crystal & system & functional & remark & net growth per cycle (GPC) of Hf at 400 °C [atoms/nm²] & net growth per cycle (GPC) of Si at 400 °C [atoms/nm²] \\
\hline
thermal ALD of HfSi with HfCl4 precursor followed by SiH2I2 co-reactant on HfSi(210) (Si termination, cell with b < c < a) & doses: 10 Pa for 2 s then 100 Pa for 10 s, with 5 s purges & a mean-field microkinetic model on r2SCAN+rVV10//rev-vdW-DF2 (worse than guessing on published processes) & this model missed its lab check; no growth of HfSi; that may be false, as this functional puts deposition too far uphill & 0.00 & 0.00 \\